Simulation summary

Task: estimate the r2SCAN+D3(BJ)-ATM result for Sc₄ZrZn (space group P4/mmm).
Answer: formation energy -0.12 eV/atom

Q: What does LDA give for La₃Ni₄Si₂ (space group C2/m) (remark: doubtful: it includes the strain energy of another functional's geometry)?
A: The formation energy is -0.58 eV/atom.

Task: estimate the RPA@r2SCAN result for V₃C₂ (space group P4/mbm).
Answer: formation energy -0.39 eV/atom

Task: estimate the r2SCAN result for In₆AlN₇ (space group R3m).
Answer: formation energy -0.24 eV/atom

Task: estimate the PET-MAD-S 1.6+D3(BJ) (machine-learned potential) result for LaPtI (space group P3̄m1) (remark: doubtful: it relaxed to a cell whose proportions differ from the given one's by over 8%).
Answer: formation energy -1.58 eV/atom

Q: What does PET-OMat-S (machine-learned potential) give for Ti₅CuAl₄ (space group P4/mmm)?
A: The formation energy is -0.35 eV/atom.

Q: What does WC give for Rb₂PBr₅ (space group I4mm) (remark: doubtful: it includes the strain energy of another functional's geometry)?
A: The formation energy is -1.29 eV/atom.

Q: What does r2SCAN give for Ba2Cu3O5 (space group Cmmm)?
A: The formation energy is -1.63 eV/atom.

Task: estimate the HSE06+D3(BJ) result for ScHf₃Te₈ (space group C2/m) (remark: doubtful: it includes the strain energy of another functional's geometry).
Answer: formation energy -0.97 eV/atom

Q: What does SevenNet-0 (machine-learned potential) give for TaMo₇W (space group Imm2)?
A: The formation energy is -0.09 eV/atom.

Q: What does LDA give for Co₄W₂Si₃Ge (space group Amm2)?
A: The formation energy is -0.15 eV/atom.

Q: What does PBEsol give for La₂CuZnSi₂ (space group P6̄m2)?
A: The formation energy is -0.63 eV/atom.